First-principles data

[HSE06 hybrid DFT] Ca2RhZn3 [R-3m]: formation energy = -0.4 eV per atom